First-principles data

formula & space group & theory & elastic Debye temperature [K] \\
\hline
TiW₃B₄ & Pmm2, #25 & PBEsol & 626.4 \\